Calculated properties

PtLaSbO6 (No. 149) ((0001)-plane biaxial strain: -1.6%) was studied in GGA-PBEsol, where its calculated direct band gap equals 2.597 eV.

Al5AsSb4 (No. 160) was studied in vdW-DF2, where its direction-averaged hole mass m_h (harmonic mean) equals 0.198 m0.

CuIr2Zr (No. 123) was studied in r2SCAN+rVV10, where its formation enthalpy equals -0.6 eV per atom.

Within GGA-PBEsol, GaGeIO6 (P312) is found to have a mean atomic volume of 12 Å^3/atom.